Formula; Symmetry; Functional; Calculated bandgap [eV]
ordered SnS1.5Te0.5; C2/m; HSE06+D3(BJ); 1.00